DFT results

We ran DFT-r2SCAN on Sr3CaAu4Sb4 (Fmm2) and found that its cell volume per atom is 28 A^3/atom. When orthorhombic Y4AsBi2Sb (Cmmm) is calculated with DFT-PBEsol, the ΔHf is -1.1 eV atom⁻¹. When rock-salt vanadium carbide (+2.25% shear, axes [110] and [001]) is calculated with DFT-HSE06, the calculated bandgap energy is 0.0 eV. Measurements on unstrained VC (NaCl type, Fm-3m) find a band gap of 0 eV (a metal, no gap). When monoclinic Sr6Bi3IBr2 (C2/m) is calculated with DFT-PBEsol, the cell volume per atom is 37 A^3/atom. We ran PET-MAD-S 1.6 (machine-learned potential) on hexagonal KBC (P63/mmc) and found that its bulk modulus is 124 GPa. When BN (F-43m) (+2.25% shear strain between [110] and [001]) is calculated with DFT-r2SCAN, the lowest optical phonon frequency at Γ (imaginary shown as negative) is 1010 1/cm. We ran DFT-r2SCAN on orthorhombic Sc2HfN (Immm) and found that its cell volume per atom is 18 A^3/atom. We ran r²SCAN+rVV10 on monoclinic CaInAlCl4F2 (C2) (remark: doubtful) and found that its hole effective mass (harmonic mean over directions) is 2.809 m₀. We ran vdW-DF3-opt1 on tetragonal LaPd2Au (P4/mmm) and found that its ΔHf is -0.7 eV atom⁻¹. When delafossite copper indium oxide (R-3m) (+1.2% shear, axes [0001] and [1-100]) is calculated with PBE0, the calculated lowest direct bandgap is 3.399 eV, the elastic strain energy is 0.117 meV per atom and the τ_shear is 0.228 GPa. We ran DFT-PBEsol on Ag8Al (I4/mmm) (+3% biaxial strain in the (110) plane) and found that its lowest optical phonon frequency at Γ (imaginary shown as negative) is 73.04 1/cm. When rhombohedral SrLaPSe (R3m) (+1.6% (0001) biaxial strain) is calculated with PET-MAD-S 1.6 (machine-learned potential), the cell volume per atom is 30 A^3/atom. We ran DFT-PBEsol on trigonal Ba2TiMnSe6 (P-3m1) ((0001) in-plane biaxial strain of +2.25%, no out-of-plane cell relaxation) (remark: not the ground state; without LO-TO splitting) and found that its top zone-centre optical mode is 287 1/cm. When SrBa3S4 (R-3m) is calculated with DFT-r2SCAN, the electron effective mass m* is 0.45 m₀. When monoclinic CdZn2S3 (Cc) is calculated with DFT-r2SCAN, the unit cell dimension a is 6.786 Å, the cell length b is 11.80 Å, the cell parameter along the c axis is 6.761 Å, the crystal density is 4.404 g/cm^3, the nearest-neighbor distance averaged over all atoms is 2.365 Å and the cell angle beta (conventional cell) is 109.1 °. When cubic Sr2ScPO6 (Fm-3m) is calculated with HISS+SOC, the calculated bandgap energy is 6.6 eV.